DFT results

Q: What does r²SCAN with semicore states give for an O atom (bonded to 2 In and 1 Ga at 1.84 to 2.22 Å) in amorphous InGaZnO4 (cooled at 270 K/ps) (defect-free, quenched sample 6) (remark: such values missed their lab check; a learned potential made the glass)?
A: The electric quadrupole coupling constant C_Q of the O-17 nucleus is 6.01 MHz.

Q: What does DFT (r2SCAN) give for a Si dangling bond (backed by two Si and one O) with added H near the interface of La-doped HfO2/SiO2 on Si(001) (0.4 Å into the Si from interface 4, the lower (001) face of Si against SiO2) (remark: one site in one model; this method missed its lab check)?
A: The bond length Si-H (q = 0) is 1.485 angstrom, the harmonic-approximation Si-H stretch wavenumber ν̃ at q = 0 is 2194 1/cm, the anharmonically corrected Si-H stretching frequency, q = 0 is 2124 1/cm, the harmonic Si–D stretching frequency, charge state 0 is 1579 1/cm and the ν_anh(Si-D), charge 0 is 1542 1/cm.

Task: estimate the transition-state theory on HSE06-D3(BJ)//r²SCAN+rVV10 result for the reaction [C2H5O]* + MoF6 → F* + [C2H5O]MoF5 at a full inhibitor layer of ethanol (bound by EtOH + OH* → C2H5O* + H2O; 5.4 per nm²) on amorphous Al₂O₃ with 7.2×10¹⁴ OH/cm² (1.11 nm² cell, gas at 10 Pa) (remark: not checked against measurements; a higher saddle may lie on the way; from a constrained structure, not a true saddle; one patch of a glass that a learned potential made; the slab has a lower form; with estimated vibrations).
Answer: log10 of the net rate per site in s⁻¹ at 250 °C, ignoring competing reactions -0.9, log10 of the net rate per site in s⁻¹ at 400 °C, ignoring competing reactions -0.9 and log10 of the net rate per site in s⁻¹ at 550 °C, ignoring competing reactions -1.0

Q: What does LAK ΔSCF on r²SCAN geometries give for amorphous InGaZnO_x (In/Ga/Zn molar ratio 10/1/1) (defect-free, quenched sample 1) (remark: such values missed their lab check; a learned potential made the glass)?
A: The change in mean BE(O 1s) − mean BE(In 3d) vs. crystalline In₂O₃ is -0.02 eV, the change in the average O 1s − Ga 2p binding energy difference relative to crystalline β-Ga₂O₃ is -0.47 eV and the change in mean BE(O 1s) − mean BE(Zn 2p) vs. crystalline ZnO is -0.52 eV.

Q: What does ωB97X-D3(BJ) give for the gas-phase reaction Ru(chd)(CO)2 + cyclo[NHSiH2NHSiH2] → RuH(cyclo[NSiH2NHSiH2])(chd)(CO)2 (second reactant: a molecular model of a silazane ring of two Si; surface modeled: silicon nitride; chd: 1,3-cyclohexadiene) (remark: a structure keeps a stray imaginary mode)?
A: The R_H–N (reacting bond in reactant 2) is 1.00 angstrom and the MBO(H–N) for the reacting bond in the second reactant is 0.96.

Q: What does rev-vdW-DF2//r²SCAN+rVV10 give for the reaction HfCp(NMe2)3 → C11H22HfN3* + H* (by C-H scission; HfCp(NMe2)3 = (cyclopentadienyl)tris(dimethylamido)hafnium) at a full inhibitor layer of trimethylamine (bound by NMe3 → C3H8N* + ½ H2; 3.2 per nm²), less one molecule per cell, on clean Ru(0001) surface (1.57 nm² cell) (remark: not checked against measurements)?
A: The transition-state level, with the zero of energy at the separated reactants is -0.30 eV, the energy barrier with respect to the adsorbed state is 0.58 eV, the shift of the transition-state energy by the inhibitor, inhibited less uninhibited surface, each at its best site is 2.03 eV and the reaction energy before product desorption, relative to the separated reactants is -0.88 eV.

Q: What does rev-vdW-DF2 give for H2O adsorbed on bare W(110) (coverage 0.88 per nm², intact)?
A: The shortest O-W bond length between adsorbate and surface is 2.29 angstrom.

Task: estimate the r²SCAN+rVV10 result for the reaction 1/2 N2(g) → N(surface) on N/Cu(100) with 3.9 N atoms nm⁻² adsorbed on the originally clean surface (1.01 nm² cell) (remark: this method missed its lab check).
Answer: cumulative average reaction energy up to this coverage, starting from zero 0.06 eV and avg. reaction energy, initial coverage 1.0 nm⁻², final coverage as stated 0.02 eV

Q: What does binary-encounter-Bethe (BEB) theory on Hartree-Fock orbitals with an ωB97M-V threshold give for gaseous BH2(AsH3) (name: (arsine)dihydridoboron) (remark: not checked against measurements)?
A: The 50 eV total electron ionisation (EI) cross-section is 8.19 Å², the 70 eV total electron ionisation (EI) cross-section is 8.18 Å², the 100 eV total electron ionisation (EI) cross-section is 7.57 Å², the 200 eV total electron ionisation (EI) cross-section is 5.57 Å², the 500 eV total electron ionisation (EI) cross-section is 3.08 Å² and the 1000 eV total electron ionisation (EI) cross-section is 1.83 Å².

Q: What does r²SCAN+rVV10 give for an adatom of S on the Se face of free-standing Janus 2H-WSSe monolayer (remark: the same atoms are lower as another defect; not checked against measurements)?
A: The binding energy of the free neutral atom to the sheet (positive if bound) is 1.60 eV.

Task: estimate the HSE06-D3(BJ)//r²SCAN+rVV10 result for the reaction RuO2(OH)(μ-O)* + H2 → (RuO2(OH)(μ-O)·H2)* (with its H-H bond parted) on methylated amorphous SiO2 (a model of SiOCH), with 2.8 Si-CH3 and 1.4 OH per nm², carrying the product of C-H* + RuO4 → C-(RuO4·H)* (1.45 nm² cell) (remark: not checked against measurements; one patch of a glass that a learned potential made; the slab may have a lower form).
Answer: annealed-surface reaction energy, separated reactants to adsorbed products -2.41 eV

Task: estimate the r²SCAN+rVV10 result for single Y atom on freestanding monolayer h-BN with a tetravacancy (one B and its three nearest neighbours missing) (remark: this method missed its lab check).
Answer: E_ads at the most favorable site, referenced to the isolated atom, positive for binding 2.83 eV, E_TS − E_free atom for penetration through the sheet -2.78 eV, ΔE at the most stable site vs. bulk Y 1.50 eV, energy change on moving one Y atom from the bulk to the transition state for crossing the sheet 1.56 eV, energy change from an adatom on the pristine sheet to the most stable site -2.22 eV and ΔE_TS for passing through the sheet (ref. adatom on pristine sheet) -2.16 eV